Calculated properties

When the band of the bend of CH bonded to two C (mixed with the bend of CH bonded to two C and Ru; bend of CH bonded to Al and two C; the 2nd highest in wavenumber of 6 such; one mode per cell) at the reacting site after the step RuCp2 → Ru(C5H5)* + C5H5* on bare aluminum (111) substrate (1.1 nm² cell) is calculated with PBEsol (remark: such values missed their lab check in r2SCAN+rVV10; the product may have lower forms), the band position (harmonic approximation) is 1213 1/cm.